DFT results

[rev-vdW-DF2] reaction Ni(CH2CHCH2)(Cp)* + H* → Ni(CH2CHCH2)* + CpH* on Ni-terminated δ-Ni2Si(100) (axes b < a < c) precovered with 7.6 H per nm², supercell area of 1.05 nm² (remark: this method missed its lab check on clean surfaces' barriers; the layer rearranges into a higher form than its reference, and a lower one may exist; an adsorbate's ring lies on the surface, and has nearly left its metal; the barrier may be too low, as DFT didn't follow the whole path; DFT didn't follow the whole path): reaction barrier referenced to the separately adsorbed reactants = 0.50 eV
[r2SCAN+rVV10] Pd_n cluster (n = 6) on silylated α-cristobalite SiO2(101) (OSiMe3 coverage 2.4 nm⁻², OH coverage 2.4 nm⁻²), before reaction with the surface (remark: this method missed its lab check; may include a change of the surface itself; an atom lies within the surface; the flat form may be barely stable, or a saddle; the flat form isn't level): energy of the heaped or upright form relative to the flat-lying form = -3.93 eV
[GGA-PBEsol] cubic Al (#225), randomly distributed Nb_Al substitutional defects, concentration of 12.0 per 100 host sites: electronic density of states at the Fermi energy, N(EF) = 0.46 states/(eV atom)
[r2SCAN+rVV10] Pca2₁ ZrO2 with 12.5% Gd on cation sites, compensated by vacancies on 3.12% of O sites, (001)-oriented film at +2% epitaxial strain, biaxial, one Zr28Gd4O62 special quasirandom structure, uniform switching through the t-phase (remark: not checked against measurements; a more distorted form of the stress-free polar phase is lower; the tetragonal structure is distorted; the reversed state isn't stable): barrier to reach the tetragonal phase = 9.0 meV per formula unit
[ωB97X-D3(BJ)] transition state of the gas-phase protolysis Ni(CH2CHCH2)Cp + CH3CH2OH → Ni(CH3CH2O)Cp + CH3CHCH2, triplet channel: Ni-C distance (breaking bond) = 2.17 Å, Mayer bond order of the scissile nickel–carbon bond = 0.73, H-O distance (breaking bond) = 1.21 Å, Mayer bond order of the scissile hydrogen–oxygen bond = 0.42, length of the forming Ni–O bond = 1.92 Å, Mayer bond order of the forming Ni-O bond = 0.51
[HSE] wurtzite AlN (P63mc), S on N's site next to Zn on Al's site, charge +1, spin 1/2, about Cs symmetry: integrated spin density summed over all Al sites = 0.00 electrons, integrated spin density summed over all N sites = 0.90 electrons, integrated spin density summed over all S sites = 0.04 electrons, integrated spin density summed over all Zn sites = 0.05 electrons
[r2SCAN molecular dynamics] Se2W, knocked-on tungsten atom, 2H polytype, bonded to 6 Se, 150-atom supercell at 0 K, r2SCAN+rVV10 lattice, recoil along [-1 0.52 0.48 0.11], 36° off a bond direction, passing 0.9 Å from the W atom 3.2 Å ahead, single trajectory at 51.4 eV recoil: number of surviving Se vacancies = 1, number of surviving W vacancies = 0.00, final N_int + N_off-site + N_antisite = 1, like-atom replacement count = 1, final distance of the primary recoil atom from its original lattice site = 0.4 Å
[rev-vdW-DF2] subsurface interstitial O under the Ru(0001) surface, the most weakly bound atom of an adsorbed layer of 10.5 O atoms/nm² (6 per cell), with the others left on the surface, most stable site up to 2.15 Å deep: vibrational wavenumber of O in the frozen host (lowest of its three modes) = 534 cm^-1, median of the three oxygen vibration frequencies in the rigid-lattice approximation = 551 cm^-1, vibrational wavenumber of O in the frozen host (highest of its three modes) = 688 cm^-1
[ωB97M-V/SMD//B3LYP-D4] Si-N bond breaking in silicon nitride (modeled by the cluster Si(NH2)3-NHSiH3) by an aqueous etchant of HF plus H3PO4, 3 additional explicit water molecules, 1 M preassociated etchant, associative pathway (remark: this method missed its lab check; the change with temperature is unreliable; probably overstates the barrier, as another protonated group would leave first; a deeper minimum may come first, from which it would be higher; ωB97M-V's Si-N barriers are far below those from measured etch rates): activation free energy at 80 °C (largest rise from the reactants or any earlier minimum) = 51.0 kJ/mol, log10 k (Eyring, per bond, k in s⁻¹, 80 °C, 1 M preassociated etchant) = 5.3, activation free energy at 160 °C (largest rise from the reactants or any earlier minimum) = 51.7 kJ/mol, log10 k (Eyring, per bond, k in s⁻¹, 160 °C, 1 M preassociated etchant) = 6.7
[r²SCAN] extra Ir atom in organosilicate glass (SiCOH) with one methyl group to three Si, defect charge +1, energetically preferred site of each cell, arithmetic mean over cells (remark: the glass is a bond-switching model): Bader charge on the Ir atom = 0.04 e, spin moment of the whole cell (N↑ − N↓) = 0.0 μB
[optB88-vdW//rev-vdW-DF2] reaction Co(EtCp)2* → Co(cyclo[C(CHCH3)CHCHCHCH])(EtCp)* + H* on Co(0001) (remark: this method puts whole depositions too far uphill; an adsorbate's ring lies on the surface, and has nearly left its metal): ΔE_rxn (species adsorbed separately) = -0.67 eV
[optB88-vdW//rev-vdW-DF2] surface reaction CHCCHCCHO(ads) + O(ads) → CHCCHCCO(ads) + OH(ads) on Rh(100) (remark: the same calculation in rev-vdW-DF2 missed its lab check): reaction barrier referenced to the separately adsorbed reactants = 1.32 eV
[HSE] cubic SZn, Li_Zn defect (remark: a lower state may be missing; a further charge may be stable; not checked against measurements): upper limit of the stable charge-state range = 1 e, lowest stable net charge = -1 e
[rev-vdW-DF2] bare Ir(111), ordered monolayer of the phosphonic acid C6H2F5O3P (R-PO(OH)2 → RPO3H* + ½ H2, R = pentafluorophenyl), 2.62 molecules per nm², 1 per cell (remark: this kind of calculation missed its lab check; such changes were mostly too negative): work function change upon coating = -0.69 eV
[RPBE] h-BN, (O_N–C_B) defect complex, defect charge 0, Cs point symmetry, lattice constants taken from experiment: mean O–B distance (defect O to 2 B neighbours) = 1.401 Å, mean C–N distance (defect C to 2 N neighbours) = 1.411 Å
[r²SCAN] hexagonal CSi (#186), 6H, uniaxial tensile stress along [2-1-10]: ΔV/V0 at 1% tensile strain = 0.7 %, ΔV/V0 at 2.5% tensile strain = 1.8 %, ΔV/V0 at 5% tensile strain = 3.5 %, ΔV/V0 at 7.5% tensile strain = 5.2 %, ΔV/V0 at 10% tensile strain = 6.8 %, ΔV/V0 at 12.5% tensile strain = 8.4 %
[HSE06 on r2SCAN geometries] a-In–Ga–Zn–O with cation ratio In:Ga:Zn = 4:2:3, O atom (bonded to 2 In and 1 Ga; 2.45 Å from the defect) at an O vacancy holding one H (charge -1; as H on metal; the missing O was bonded to 2 In and 1 Ga; nearest metals In at 1.8 Å, In at 1.8 Å, Ga at 2.1 Å, In at 3.1 Å and Ga at 3.2 Å) (remark: such values missed their lab check; a learned potential made the glass; it may ionize in a larger cell; metals trap two of the electrons, and in HSE06 such forms are almost never as stable as charge +1): nuclear quadrupole coupling constant C_Q of ¹⁷O = 3.51 MHz
[HSE] Cl_O in amorphous In-Ga-Zn-O (In:Ga:Zn = 2:1:1), O site, first coordination shell in the undefected structure: 2 Ga (1.83, 1.84 Å) + 1 Zn (2.03 Å) (remark: a learned potential made the glass; not checked against measurements; one site in one model): ΔE_rxn of O vacancy filling (½Cl2 reference, charge 0 → +1, EF = EC, negative when favored) = -1.62 eV, ΔE_rxn of O vacancy filling (½Cl2 reference, charge +2 → +1, EF = EC, negative when favored) = -0.83 eV
[r2SCAN + T-matrix and Boltzmann transport] wurtzite OZn (#186), Ce_Zn defect, defects of charge +2, no scattering by free electrons or holes, mean over crystal directions (remark: this method missed its lab check on dopants that give free carriers; the defect's scattering is probably a little low): 300 K lattice thermal conductivity at a defect density of 1E17 cm-3 = 47.9 W/(m·K), lattice thermal conductivity at 300 K for a defect concentration of 1 × 10¹⁸ cm⁻³ = 46.7 W/(m·K), κph (T = 300 K, n_def = 1 × 10¹⁹ cm⁻³) = 39.7 W/(m·K), kph (300 K, defect conc. 1e20 cm⁻³) = 22.4 W/(m·K), κL at 300 K with 1 × 10²¹ defects/cm³ = 7.28 W/(m·K)
[TASK] substitutional Ti on the Si site near the interface in the HfO2/SiO2/Si0.75Ge0.25(001) stack, Si0.75Ge0.25 strained to Si, 3.2 Å from interface 1 into the Si0.75Ge0.25, whose upper (001) face abuts SiO2 (remark: one site in one model; shallow levels aren't counted): q(EF = E_VBM), Si0.75Ge0.25 = 0.00 e, q(EF = E_CBM), Si0.75Ge0.25 = -1 e
[optB86b-vdW] a bilayer of GaSe-type Ga2SeTe (Se-Ga-Ga-Te from the bottom) on GaSe-type Ga2SeTe (Te-Ga-Ga-Se from the bottom) midway between AbbA BccB and AbbA CaaC stacking, sites lettered from the bottom, anions in capitals (remark: not checked against measurements; sensitive to the choice of valence shells): total energy minus that of the AbbA BccB stacking sequence = 18.89 meV per unit cell, vdW gap d_vdW (atomic plane to atomic plane) = 3.273 Å
[ωB97M-V//ωB97X-D3(BJ)] gaseous Te(NEt2)(OH), name: (diethylamido)(hydroxo)tellurium (remark: the ion is at best metastable): ΔE_relax (cation, neutral geometry → cation geometry) = -0.67 eV
[DD-PBE0] F dopant at the O site of amorphous In-Ga-O with cation ratio In:Ga = 1:1, O site with d(O–Ga) = 1.83 Å and d(O–In) = 2.09, 2.10 Å in the defect-free cell, εF at CBM, μ = ½E(F2) and ½E(O2) (remark: a learned potential made the glass; not checked against measurements; one site in one model; includes a lasting rearrangement of the glass): defect formation energy E^f[X^q] for q = +1 = -0.57 eV
[PBEsol with spin-orbit coupling] an α-In2Se3-type monolayer of AlGaS2Se (S-Al-Se-Ga-S from the bottom), relaxed from a polar start, fourfold metal below and sixfold above (remark: not checked against measurements; another form is lower than the polar one): valence-band maximum (VBM) at Γ vs. vacuum above the slab = -5.996 eV, conduction band minimum at M relative to the top vacuum level = -5.211 eV
[r2SCAN on HSE06 geometries] monoclinic HfO2 (#14), (Sr_Hf–Nb_Hf) defect complex, charge -2, spin 1/2, about C1 symmetry, nucleus: O with 1 Nb at 2.04 Å and 2 Hf at 2.06 to 2.12 Å, 2.04 Å from the atom with the most spin (remark: the sign means little, as η is near 1): oxygen-17 quadrupole coupling constant (QCC) = 1.61 MHz
[r²SCAN] O diffusion along the Σ9 (221)[1-10] STGB in bcc Mo (remark: this method missed its lab check; the path in the bulk is nearly flat, and its top is unsure): activation energy difference relative to bulk diffusion, along the easiest direction = 1.36 eV, lowest grain-boundary diffusion activation energy relative to bulk, including the segregation energy = -1.48 eV
[r2SCAN+rVV10] In0.5Ga0.5As(110) (clean surface), etch step *Ga + *AsH2 + HBr(g) → *Ga-Br + AsH3(g) (HBr turning AsH2 into AsH3, with its Br going to Ga; once the site has reacted with 2 HBr), cell area 1.46 nm² (remark: the alloy is an ordered stand-in): difference in outward supercell dipole between the transition state and the starting surface (TS minus surface) = -0.07 e Å, outward surface dipole change per cell from before to after the step, with any gas-phase product removed = -0.21 e Å
[ωB97M-V//ωB97X-D3(BJ)] gas-phase dissociation SbH2(NEt2)⁻ → SbH(NEt2)⁻ + H (remark: not checked against measurements; the ion is at best metastable): dissociation energy at 0 K = 1.25 eV
[r²SCAN] O-deficient site (V_O) with added F close to the a-La2O3/a-SiO2 interface, at a depth of 0.5 Å in amorphous La2O3 from interface 1 (remark: one site in one model; includes a wider rearrangement of the stack; not checked against measurements): detachment energy of fluorine as a free atom, with the charge state staying at 0 = 4.67 eV, F binding energy with EF at the conduction band edge of a-La2O3 (free-atom reference, positive = bound) = 6.73 eV
[r2SCAN+rVV10 on rescaled r2SCAN geometries] hexagonal Pd2Si (#189), bound Cl–vacancy pair, with the vacancy on the Pd site,, lowest in energy of the symmetry-distinct Pd sites (remark: not checked against measurements): base-10 logarithm of the number of vacancies per host atom needed to bind half of the chlorine atoms at 100 °C = -20.3, base-10 logarithm of the number of vacancies per host atom needed to bind half of the chlorine atoms at 400 °C = -11.8, base-10 logarithm of the number of vacancies per host atom needed to bind half of the chlorine atoms at 800 °C = -7.8
[r2SCAN+rVV10//rev-vdW-DF2] decomposition of surface-bound CH2CH(CH2)O to surface-bound CH2CH(CH)O and hydrogen adatom on Pt(111) (remark: the same calculation in rev-vdW-DF2 missed its lab check): Ea from the adsorbed reactant = 1.00 eV
[HSE] monoclinic O2Zr, (F_i–F_O) defect complex, charge -1, spin 1/2, on the O site with 3 Zr at a mean 2.09 Å, about C1 symmetry, nucleus: Zr with 7 O at 2.05 to 2.21 Å, 4.08 Å from the atom with the most spin (remark: hardly checked against measurements for such a metal; much of the isotropic part may be the PAW potential's error; the isotropic part is numerically unsure by about 3 MHz; the orbital term is left out, and may be large; the isotropic part lacks core polarization): ⁹¹Zr hyperfine interaction tensor eigenvalue closest to zero = -5.05 MHz, ⁹¹Zr principal hyperfine coupling constant of intermediate magnitude = -6.15 MHz, A(⁹¹Zr) principal value (largest in magnitude) = -7.24 MHz